Computed values

RPBE on r2SCAN geometries gives dissolved Mo in ScAl (Pm-3m) (rich limits set by the pure elements or spontaneous vacancies, ignoring other compounds) (remark: the same calculation in r2SCAN missed its lab check; this route is in doubt) an activation energy for Sc-vacancy-mediated diffusion at equilibrium under Sc-rich conditions, referenced to the most stable site of 4.60 eV, an equilibrium activation energy for diffusion by the Al vacancy mechanism, relative to its most stable site (Sc-rich limit) of 3.10 eV, an equilibrium activation energy for diffusion by the Sc vacancy mechanism, relative to its most stable site (Al-rich limit) of 2.00 eV and an activation energy for Al-vacancy-mediated diffusion at equilibrium under Al-rich conditions, referenced to the most stable site of 3.97 eV.